Computed values

Sr3WN4 (Pmn2_1, No. 31), holes
functional: r2SCAN + spin-orbit coupling
thermoelectric power at 900 K and a carrier density of 1e+18 cm⁻³: 804 μV K⁻¹
thermoelectric power at 900 K and a carrier density of 1e+19 cm⁻³: 605 μV K⁻¹
thermoelectric power at 900 K and a carrier density of 1e+20 cm⁻³: 408 μV K⁻¹
thermoelectric power at 900 K and a carrier density of 1e+21 cm⁻³: 221 μV K⁻¹

Ba7In2Se6F8 (C2/m, No. 12), holes
functional: r2SCAN + spin-orbit coupling
thermoelectric power at 900 K and a carrier density of 1e+18 cm⁻³: 692 μV K⁻¹
thermoelectric power at 900 K and a carrier density of 1e+19 cm⁻³: 494 μV K⁻¹
thermoelectric power at 900 K and a carrier density of 1e+20 cm⁻³: 299 μV K⁻¹
thermoelectric power at 900 K and a carrier density of 1e+21 cm⁻³: 130 μV K⁻¹

Rh3InPbS2 (R-3m, No. 166), holes
functional: r2SCAN + spin-orbit coupling
remark: The undoped crystal's own electrons and holes change the coefficient by 10 μV/K or more up to 10²¹ per cm³ at 300 K, up to 10²¹ at 600 K and up to 10²¹ at 900 K, and the second set's often at heavier doping and lower temperature too. Those values, of which some even have their sign reversed, hang on the overlap, and on giving electrons and holes the same relaxation time. r2SCAN can close a real gap. HSE06 gives these bands no gap
thermoelectric power at 900 K and a carrier density of 1e+18 cm⁻³: -4 μV K⁻¹
thermoelectric power at 900 K and a carrier density of 1e+19 cm⁻³: -3 μV K⁻¹
thermoelectric power at 900 K and a carrier density of 1e+20 cm⁻³: -1 μV K⁻¹
thermoelectric power at 900 K and a carrier density of 1e+21 cm⁻³: 26 μV K⁻¹

SrSn(PO4)2 (C2/c, No. 15), electrons
functional: HSE06 + spin-orbit coupling
thermoelectric power at 900 K and a carrier density of 1e+18 cm⁻³: -585 μV K⁻¹
thermoelectric power at 900 K and a carrier density of 1e+19 cm⁻³: -388 μV K⁻¹
thermoelectric power at 900 K and a carrier density of 1e+20 cm⁻³: -201 μV K⁻¹
thermoelectric power at 900 K and a carrier density of 1e+21 cm⁻³: -70 μV K⁻¹

AgBiZrS4 (Imma, No. 74), electrons
functional: r2SCAN + spin-orbit coupling
remark: The undoped crystal's own electrons and holes change the coefficient by 10 μV/K or more up to 10¹⁸ per cm³ at 900 K, and the second set's often at heavier doping and lower temperature too. Those values hang on the gap, and on giving electrons and holes the same relaxation time. r2SCAN usually makes a gap too narrow. HSE06 gives these bands a gap of 1.32 eV
thermoelectric power at 900 K and a carrier density of 1e+18 cm⁻³: -448 μV K⁻¹
thermoelectric power at 900 K and a carrier density of 1e+19 cm⁻³: -417 μV K⁻¹
thermoelectric power at 900 K and a carrier density of 1e+20 cm⁻³: -231 μV K⁻¹
thermoelectric power at 900 K and a carrier density of 1e+21 cm⁻³: -72 μV K⁻¹

TlInS2-III (P6_3/mmc, No. 194), electrons
functional: HSE06 + spin-orbit coupling
thermoelectric power at 900 K and a carrier density of 1e+18 cm⁻³: -427 μV K⁻¹
thermoelectric power at 900 K and a carrier density of 1e+19 cm⁻³: -353 μV K⁻¹
thermoelectric power at 900 K and a carrier density of 1e+20 cm⁻³: -170 μV K⁻¹

Bi2Te3 (C2/m), holes
functional: HSE06 + spin-orbit coupling
thermoelectric power at 900 K and a carrier density of 1e+18 cm⁻³: -37 μV K⁻¹
thermoelectric power at 900 K and a carrier density of 1e+19 cm⁻³: -10 μV K⁻¹
thermoelectric power at 900 K and a carrier density of 1e+20 cm⁻³: 165 μV K⁻¹
thermoelectric power at 900 K and a carrier density of 1e+21 cm⁻³: 99 μV K⁻¹

Na2MgGeO4 (Pc), holes
functional: r2SCAN + spin-orbit coupling
remark: The holes are so heavy that they may hop rather than move in bands, which the calculation assumes
thermoelectric power at 900 K and a carrier density of 1e+18 cm⁻³: 886 μV K⁻¹
thermoelectric power at 900 K and a carrier density of 1e+19 cm⁻³: 688 μV K⁻¹
thermoelectric power at 900 K and a carrier density of 1e+20 cm⁻³: 489 μV K⁻¹
thermoelectric power at 900 K and a carrier density of 1e+21 cm⁻³: 292 μV K⁻¹

SrNiC2 (Amm2, No. 38), electrons
functional: HSE06 + spin-orbit coupling
thermoelectric power at 900 K and a carrier density of 1e+18 cm⁻³: -12 μV K⁻¹
thermoelectric power at 900 K and a carrier density of 1e+19 cm⁻³: -223 μV K⁻¹
thermoelectric power at 900 K and a carrier density of 1e+20 cm⁻³: -312 μV K⁻¹
thermoelectric power at 900 K and a carrier density of 1e+21 cm⁻³: -140 μV K⁻¹

Bi2(SeO3)3 (P2_1/c, No. 14), electrons
functional: r2SCAN + spin-orbit coupling
thermoelectric power at 900 K and a carrier density of 1e+18 cm⁻³: -688 μV K⁻¹
thermoelectric power at 900 K and a carrier density of 1e+19 cm⁻³: -490 μV K⁻¹
thermoelectric power at 900 K and a carrier density of 1e+20 cm⁻³: -290 μV K⁻¹
thermoelectric power at 900 K and a carrier density of 1e+21 cm⁻³: -85 μV K⁻¹

ordered In0.5Al0.5Sb (I-42d, No. 122), electrons
functional: r2SCAN + spin-orbit coupling
remark: The undoped crystal's own electrons and holes change the coefficient by 10 μV/K or more up to 10¹⁸ per cm³ at 900 K, and the second set's often at heavier doping and lower temperature too. Those values hang on the gap, and on giving electrons and holes the same relaxation time. r2SCAN usually makes a gap too narrow. HSE06 gives these bands a gap of 1.15 eV
thermoelectric power at 900 K and a carrier density of 1e+18 cm⁻³: -591 μV K⁻¹
thermoelectric power at 900 K and a carrier density of 1e+19 cm⁻³: -409 μV K⁻¹
thermoelectric power at 900 K and a carrier density of 1e+20 cm⁻³: -232 μV K⁻¹
thermoelectric power at 900 K and a carrier density of 1e+21 cm⁻³: -106 μV K⁻¹

Ba6Mg7H26 (Immm, No. 71), holes
functional: HSE06 + spin-orbit coupling
thermoelectric power at 900 K and a carrier density of 1e+18 cm⁻³: 697 μV K⁻¹
thermoelectric power at 900 K and a carrier density of 1e+19 cm⁻³: 498 μV K⁻¹
thermoelectric power at 900 K and a carrier density of 1e+20 cm⁻³: 299 μV K⁻¹
thermoelectric power at 900 K and a carrier density of 1e+21 cm⁻³: 93 μV K⁻¹

FeZrTe (F-43m), electrons
functional: r2SCAN + spin-orbit coupling
remark: The undoped crystal's own electrons and holes change the coefficient by 10 μV/K or more up to 10¹⁸ per cm³ at 900 K, and the second set's often at heavier doping and lower temperature too. Those values hang on the gap, and on giving electrons and holes the same relaxation time. r2SCAN usually makes a gap too narrow. HSE06 gives these bands a gap of 1.77 eV
thermoelectric power at 900 K and a carrier density of 1e+18 cm⁻³: -687 μV K⁻¹
thermoelectric power at 900 K and a carrier density of 1e+19 cm⁻³: -676 μV K⁻¹
thermoelectric power at 900 K and a carrier density of 1e+20 cm⁻³: -480 μV K⁻¹
thermoelectric power at 900 K and a carrier density of 1e+21 cm⁻³: -284 μV K⁻¹

Ag4ZrSe4 (I-42m, No. 121), electrons
functional: r2SCAN + spin-orbit coupling
thermoelectric power at 900 K and a carrier density of 1e+18 cm⁻³: -507 μV K⁻¹
thermoelectric power at 900 K and a carrier density of 1e+19 cm⁻³: -311 μV K⁻¹
thermoelectric power at 900 K and a carrier density of 1e+20 cm⁻³: -137 μV K⁻¹

Cs2SiP2 (Ibam, No. 72), holes
functional: r2SCAN + spin-orbit coupling
thermoelectric power at 900 K and a carrier density of 1e+18 cm⁻³: 658 μV K⁻¹
thermoelectric power at 900 K and a carrier density of 1e+19 cm⁻³: 460 μV K⁻¹
thermoelectric power at 900 K and a carrier density of 1e+20 cm⁻³: 267 μV K⁻¹
thermoelectric power at 900 K and a carrier density of 1e+21 cm⁻³: 94 μV K⁻¹

As2Se3 (C2/m), holes
functional: r2SCAN + spin-orbit coupling
remark: The undoped crystal's own electrons and holes change the coefficient by 10 μV/K or more up to 10¹⁸ per cm³ at 600 K and up to 10¹⁹ at 900 K, and the second set's often at heavier doping and lower temperature too. Those values, of which some even have their sign reversed, hang on the gap, and on giving electrons and holes the same relaxation time. r2SCAN usually makes a gap too narrow. HSE06 gives these bands a gap of 1.03 eV
thermoelectric power at 900 K and a carrier density of 1e+18 cm⁻³: -148 μV K⁻¹
thermoelectric power at 900 K and a carrier density of 1e+19 cm⁻³: 392 μV K⁻¹
thermoelectric power at 900 K and a carrier density of 1e+20 cm⁻³: 334 μV K⁻¹
thermoelectric power at 900 K and a carrier density of 1e+21 cm⁻³: 142 μV K⁻¹

BeBr2 (Ibam, No. 72), electrons
functional: r2SCAN + spin-orbit coupling
thermoelectric power at 900 K and a carrier density of 1e+18 cm⁻³: -622 μV K⁻¹
thermoelectric power at 900 K and a carrier density of 1e+19 cm⁻³: -426 μV K⁻¹
thermoelectric power at 900 K and a carrier density of 1e+20 cm⁻³: -247 μV K⁻¹
thermoelectric power at 900 K and a carrier density of 1e+21 cm⁻³: -118 μV K⁻¹

Zn2Mo3O8 (P63mc), electrons
functional: r2SCAN+U + spin-orbit coupling
remark: The electrons are so heavy that they may hop rather than move in bands, which the calculation assumes
thermoelectric power at 900 K and a carrier density of 1e+18 cm⁻³: -851 μV K⁻¹
thermoelectric power at 900 K and a carrier density of 1e+19 cm⁻³: -652 μV K⁻¹
thermoelectric power at 900 K and a carrier density of 1e+20 cm⁻³: -454 μV K⁻¹
thermoelectric power at 900 K and a carrier density of 1e+21 cm⁻³: -253 μV K⁻¹

ZnBeTe2 (Pmn2_1, No. 31), holes
functional: HSE06 + spin-orbit coupling
thermoelectric power at 900 K and a carrier density of 1e+18 cm⁻³: 568 μV K⁻¹
thermoelectric power at 900 K and a carrier density of 1e+19 cm⁻³: 373 μV K⁻¹
thermoelectric power at 900 K and a carrier density of 1e+20 cm⁻³: 199 μV K⁻¹
thermoelectric power at 900 K and a carrier density of 1e+21 cm⁻³: 74 μV K⁻¹

Sr3PN (Pm-3m), holes
functional: r2SCAN + spin-orbit coupling
remark: The undoped crystal's own electrons and holes change the coefficient by 10 μV/K or more up to 10¹⁸ per cm³ at 900 K, and the second set's often at heavier doping and lower temperature too. Those values hang on the gap, and on giving electrons and holes the same relaxation time. r2SCAN usually makes a gap too narrow. HSE06 gives these bands a gap of 1.29 eV
thermoelectric power at 900 K and a carrier density of 1e+18 cm⁻³: 272 μV K⁻¹
thermoelectric power at 900 K and a carrier density of 1e+19 cm⁻³: 461 μV K⁻¹
thermoelectric power at 900 K and a carrier density of 1e+20 cm⁻³: 279 μV K⁻¹
thermoelectric power at 900 K and a carrier density of 1e+21 cm⁻³: 131 μV K⁻¹

SrGa2Se4 (Cccm), holes
functional: HSE06 + spin-orbit coupling
thermoelectric power at 900 K and a carrier density of 1e+18 cm⁻³: 722 μV K⁻¹
thermoelectric power at 900 K and a carrier density of 1e+19 cm⁻³: 524 μV K⁻¹
thermoelectric power at 900 K and a carrier density of 1e+20 cm⁻³: 326 μV K⁻¹
thermoelectric power at 900 K and a carrier density of 1e+21 cm⁻³: 135 μV K⁻¹

ordered Mg0.25Cd0.75Te (I-42m, No. 121), holes
functional: HSE06 + spin-orbit coupling
thermoelectric power at 900 K and a carrier density of 1e+18 cm⁻³: 638 μV K⁻¹
thermoelectric power at 900 K and a carrier density of 1e+19 cm⁻³: 440 μV K⁻¹
thermoelectric power at 900 K and a carrier density of 1e+20 cm⁻³: 249 μV K⁻¹
thermoelectric power at 900 K and a carrier density of 1e+21 cm⁻³: 97 μV K⁻¹

Cu3GaAl2Se6 (C2, No. 5), holes
functional: r2SCAN + spin-orbit coupling
remark: The undoped crystal's own electrons and holes change the coefficient by 10 μV/K or more up to 10¹⁸ per cm³ at 900 K, and the second set's often at heavier doping and lower temperature too. Those values hang on the gap, and on giving electrons and holes the same relaxation time. r2SCAN usually makes a gap too narrow. HSE06 gives these bands a gap of 1.87 eV
thermoelectric power at 900 K and a carrier density of 1e+18 cm⁻³: 707 μV K⁻¹
thermoelectric power at 900 K and a carrier density of 1e+19 cm⁻³: 532 μV K⁻¹
thermoelectric power at 900 K and a carrier density of 1e+20 cm⁻³: 338 μV K⁻¹
thermoelectric power at 900 K and a carrier density of 1e+21 cm⁻³: 164 μV K⁻¹

Na2ZnSiO4 (Pc, No. 7), holes
functional: HSE06 + spin-orbit coupling
remark: The holes are so heavy that they may hop rather than move in bands, which the calculation assumes
thermoelectric power at 900 K and a carrier density of 1e+18 cm⁻³: 859 μV K⁻¹
thermoelectric power at 900 K and a carrier density of 1e+19 cm⁻³: 661 μV K⁻¹
thermoelectric power at 900 K and a carrier density of 1e+20 cm⁻³: 462 μV K⁻¹
thermoelectric power at 900 K and a carrier density of 1e+21 cm⁻³: 265 μV K⁻¹

WSeS (P-6m2), holes
functional: HSE06 + spin-orbit coupling
thermoelectric power at 900 K and a carrier density of 1e+18 cm⁻³: 495 μV K⁻¹
thermoelectric power at 900 K and a carrier density of 1e+19 cm⁻³: 398 μV K⁻¹
thermoelectric power at 900 K and a carrier density of 1e+20 cm⁻³: 210 μV K⁻¹
thermoelectric power at 900 K and a carrier density of 1e+21 cm⁻³: 75 μV K⁻¹

YAl7N8 (Cm), holes
functional: HSE06 + spin-orbit coupling
remark: The holes are so heavy that they may hop rather than move in bands, which the calculation assumes
thermoelectric power at 900 K and a carrier density of 1e+18 cm⁻³: 826 μV K⁻¹
thermoelectric power at 900 K and a carrier density of 1e+19 cm⁻³: 628 μV K⁻¹
thermoelectric power at 900 K and a carrier density of 1e+20 cm⁻³: 430 μV K⁻¹
thermoelectric power at 900 K and a carrier density of 1e+21 cm⁻³: 233 μV K⁻¹

W3Se2S4 (P3m1, No. 156), holes
functional: HSE06 + spin-orbit coupling
thermoelectric power at 900 K and a carrier density of 1e+18 cm⁻³: 503 μV K⁻¹
thermoelectric power at 900 K and a carrier density of 1e+19 cm⁻³: 344 μV K⁻¹
thermoelectric power at 900 K and a carrier density of 1e+20 cm⁻³: 159 μV K⁻¹
thermoelectric power at 900 K and a carrier density of 1e+21 cm⁻³: 82 μV K⁻¹

YBi2O4Cl (P4/mmm, No. 123), electrons
functional: r2SCAN + spin-orbit coupling
thermoelectric power at 900 K and a carrier density of 1e+18 cm⁻³: -497 μV K⁻¹
thermoelectric power at 900 K and a carrier density of 1e+19 cm⁻³: -302 μV K⁻¹
thermoelectric power at 900 K and a carrier density of 1e+20 cm⁻³: -129 μV K⁻¹

CsLuCdTe3 (Cmcm, No. 63), electrons
functional: HSE06 + spin-orbit coupling
thermoelectric power at 900 K and a carrier density of 1e+18 cm⁻³: -605 μV K⁻¹
thermoelectric power at 900 K and a carrier density of 1e+19 cm⁻³: -407 μV K⁻¹
thermoelectric power at 900 K and a carrier density of 1e+20 cm⁻³: -215 μV K⁻¹
thermoelectric power at 900 K and a carrier density of 1e+21 cm⁻³: -73 μV K⁻¹

CdO (P3m1, No. 156), electrons
functional: HSE06 + spin-orbit coupling
thermoelectric power at 900 K and a carrier density of 1e+18 cm⁻³: -410 μV K⁻¹
thermoelectric power at 900 K and a carrier density of 1e+19 cm⁻³: -223 μV K⁻¹
thermoelectric power at 900 K and a carrier density of 1e+20 cm⁻³: -78 μV K⁻¹

BaAu2SnS4 (I222, No. 23), holes
functional: HSE06 + spin-orbit coupling
thermoelectric power at 900 K and a carrier density of 1e+18 cm⁻³: 569 μV K⁻¹
thermoelectric power at 900 K and a carrier density of 1e+19 cm⁻³: 372 μV K⁻¹
thermoelectric power at 900 K and a carrier density of 1e+20 cm⁻³: 184 μV K⁻¹
thermoelectric power at 900 K and a carrier density of 1e+21 cm⁻³: 49 μV K⁻¹

MgHg2Te3 (Cc, No. 9), holes
functional: HSE06 + spin-orbit coupling
thermoelectric power at 900 K and a carrier density of 1e+18 cm⁻³: 504 μV K⁻¹
thermoelectric power at 900 K and a carrier density of 1e+19 cm⁻³: 420 μV K⁻¹
thermoelectric power at 900 K and a carrier density of 1e+20 cm⁻³: 231 μV K⁻¹
thermoelectric power at 900 K and a carrier density of 1e+21 cm⁻³: 84 μV K⁻¹